Simulation summary

Formula; Symmetry; System; Functional; Remark; Result
VCrB2; Amm2; at 10 GPa; r²SCAN+rVV10; -; volume 8 Å³/atom
Ga5N4P; Imm2, #44; -; PET-OMAD-S (machine-learned potential); -; bulk modulus 148 GPa
SrCaSSe; R3m, #160; -; r2SCAN; -; static dielectric constant 11
Ti3ReNi2; P4/mmm, #123; +3% [100] uniaxial strain, lateral dimensions fixed; r²SCAN+rVV10; -; "density of states within about 0.2 eV of the Fermi level 1.048 states/eV per atom; energy relative to the unstrained cell 11.00 meV/atom; uniaxial stress, positive in tension 8.276 GPa"
CsCuC2; P42/mmc, #131; -; r2SCAN; -; "mean electronic relative permittivity 3.524; long-wavelength refractive index (mean over directions) 1.877"
Ga4AlNSb4; R3m, #160; -; PBEsol; without LO-TO splitting; highest zone-center phonon 582 cm-1
HfNi2Si2; I4/mmm, #139; -; r²SCAN+rVV10; -; formation energy -0.8 eV/atom
ZrSe5; Cmcm, #63; uniaxial strain ∥ [001]: -1.6%; PET-OMAD-S+D3(BJ) (machine-learned potential); without LO-TO splitting; highest zone-center phonon 299 cm-1
Hg5ZnS5Te; Cm, #8; -; PBEsol; -; volume 26 Å³/atom
InGaAl2N4; P-42m, #111; -; TASK; -; calculated smallest direct gap 3.053 eV
Sb4Se3; R-3m, #166; uniaxial strain ∥ [1-100]: +1%; rVV10; -; volume 30 Å³/atom
Hf3TiRh4Bi4; P-43m, #215; -; PBEsol; -; volume 21 Å³/atom
In2SbAsS6; Pmn21, #31; -; r2SCAN; -; bulk modulus 23 GPa
Nb10SnPb; C2/m, #12; uniaxial strain ∥ [100]: -1.5%; HSEsol; -; "density of states within about 0.4 eV of the Fermi level 0.619 states/eV per atom; energy relative to the unstrained cell 1.907 meV/atom; uniaxial stress, positive in tension -2.128 GPa"
MgCaO2; R-3m, #166; -; LDA+U; -; calculated smallest direct gap 4.635 eV
Zr2CN; Pmma; -; rSCAN; -; volume 13 Å³/atom
InGa3N3As; Cm, #8; -; r2SCAN; -; "shortest distance from As to its first shell of neighbours 2.332 Å; longest distance from As to its first shell of neighbours 2.540 Å"
InAl5As4Bi2; P3m1; on the lattice of InAl5As4Sb2; LDA; -; calculated band gap 0.0 eV
Sr2AgAs; Fm-3m, #225; -; r2SCAN; doubtful: the gap is so narrow that the bands may be inverted; electron effective mass 0.15 m_e
YSc2InN; P4/mmm; -0.75% uniaxial strain along [110]; LDA; without LO-TO splitting; highest zone-center phonon 498 cm-1
SrLa2Se2F4; I4/mmm, #139; -; HSE06; -; "density 5.776 g/cm³; mean distance to the nearest neighbour 2.657 Å; lattice constant a 4.124 Å; lattice constant c 20.26 Å; mean distance from the Se site to its 9 nearest neighbours 3.173 Å"
HfPt4Se9Te; P3m1, #156; -; r²SCAN+D3(BJ); -; volume 22 Å³/atom
LaCo2Al; R-3m, #166; -; HSE06; -; volume 21 Å³/atom
Ta5Zr; Cmmm; -; HSE12s; -; calculated band gap 0.0 eV